Calculated properties

* MFM capacitor at 0 V (ferroelectric: tetragonal P4mm BaTiO3 (001), both electrodes: Pt (001)), TiO2-terminated, 17 cation planes thick, fcc Pt electrodes lattice-matched to the film, sharp monodomain model, top interface's terminal cations fully replaced by Al, P up toward the top interface, cation planes numbered from the bottom (P-tail) interface: r2SCAN+rVV10 (remark: not checked against measurements) out-of-plane polar displacement of cations relative to anions in cation layer 1 0.03 Å, out-of-plane polar displacement of cations relative to anions in cation layer 2 0.10 Å, out-of-plane polar displacement of cations relative to anions in cation layer 3 0.11 Å, out-of-plane polar displacement of cations relative to anions in cation layer 4 0.10 Å, out-of-plane polar displacement of cations relative to anions in cation layer 5 0.11 Å, out-of-plane polar displacement of cations relative to anions in cation layer 6 0.09 Å
* a shorted capacitor of tetragonal (P4mm) PbZr0.5Ti0.5O3 (001) between Ir-ended IrAl(001) electrodes, 16 cation planes thick, ending in (Zr,Ti)O2 below and PbO above, ordered alloy, CsCl-type IrAl strained to fit the film, abrupt single-domain model, polarized away from the top interface, planes counted from the interface that the polarization points away from: r2SCAN+rVV10 (remark: not checked against measurements; the electrode is strained by up to 5.7%) out-of-plane polar displacement of cations relative to anions in cation layer 1 0.44 Å, out-of-plane polar displacement of cations relative to anions in cation layer 2 0.26 Å, out-of-plane polar displacement of cations relative to anions in cation layer 3 0.39 Å, out-of-plane polar displacement of cations relative to anions in cation layer 4 0.30 Å, out-of-plane polar displacement of cations relative to anions in cation layer 5 0.40 Å, out-of-plane polar displacement of cations relative to anions in cation layer 6 0.30 Å
* short-circuited Ru(0001)/Pca2_1-Hf0.5Zr0.5O2(111)/Ru(0001) heterostructure, 6 cation planes thick, ordered alloy, hcp Ru strained to fit the film, abrupt single-domain model, polarization counted from cubic fluorite, with Al in place of the metal of the electrode's first plane at its top interface, polarized toward the top interface, planes counted from the interface that the polarization points away from: r2SCAN+rVV10 (remark: not checked against measurements) out-of-plane polar displacement of cations relative to anions in cation layer 1 0.13 Å, out-of-plane polar displacement of cations relative to anions in cation layer 2 0.16 Å, out-of-plane polar displacement of cations relative to anions in cation layer 3 0.16 Å, out-of-plane polar displacement of cations relative to anions in cation layer 4 0.16 Å, out-of-plane polar displacement of cations relative to anions in cation layer 5 0.15 Å, out-of-plane polar displacement of cations relative to anions in cation layer 6 0.15 Å
* wurtzite-phase Al0.67Sc0.33N(0001) layer between two molybdenum (110) contacts held at the same potential, 8 cation planes thick, ordered alloy with zigzag chains of the rarer cation, bcc Mo strained to fit the film, abrupt single-domain model, with Al in place of all the outermost cations at its top interface, polarized toward the top interface, planes counted from the interface that the polarization points away from: r2SCAN+rVV10 (remark: not checked against measurements) out-of-plane polar displacement of cations relative to anions in cation layer 1 0.54 Å, out-of-plane polar displacement of cations relative to anions in cation layer 2 0.51 Å, out-of-plane polar displacement of cations relative to anions in cation layer 3 0.51 Å, out-of-plane polar displacement of cations relative to anions in cation layer 4 0.52 Å, out-of-plane polar displacement of cations relative to anions in cation layer 5 0.52 Å, out-of-plane polar displacement of cations relative to anions in cation layer 6 0.50 Å
* SrMoO3/t-KNbO3 (P4mm)/SrMoO3 (001) junction with SrO-terminated electrodes at zero bias (short circuit), 17 cation planes thick, ending in NbO2, cubic perovskite SrMoO3 strained to fit the film, started as one domain, polarity named as it started, planes counted from the interface that the polarization points away from: r2SCAN+rVV10 (remark: not checked against measurements; the film split into two opposed domains, so its polarization and field are only means) out-of-plane polar displacement of cations relative to anions in cation layer 1 0.20 Å, out-of-plane polar displacement of cations relative to anions in cation layer 2 0.12 Å, out-of-plane polar displacement of cations relative to anions in cation layer 3 0.15 Å, out-of-plane polar displacement of cations relative to anions in cation layer 4 0.09 Å, out-of-plane polar displacement of cations relative to anions in cation layer 5 0.13 Å, out-of-plane polar displacement of cations relative to anions in cation layer 6 0.08 Å
* short-circuited TiN(111)/ZrO2(001)/TiN(111) capacitor with a polar Pca2_1 film and Ti-terminated electrodes, 8 cation planes thick, rock-salt TiN strained to fit the film, abrupt single-domain model, polarization counted from cubic fluorite, with 1/2 O added for each outermost cation at its top interface, polarized away from the top interface, planes counted from the interface that the polarization points away from: r2SCAN+rVV10 (remark: not checked against measurements) out-of-plane polar displacement of cations relative to anions in cation layer 1 0.31 Å, out-of-plane polar displacement of cations relative to anions in cation layer 2 0.26 Å, out-of-plane polar displacement of cations relative to anions in cation layer 3 0.27 Å, out-of-plane polar displacement of cations relative to anions in cation layer 4 0.27 Å, out-of-plane polar displacement of cations relative to anions in cation layer 5 0.27 Å, out-of-plane polar displacement of cations relative to anions in cation layer 6 0.26 Å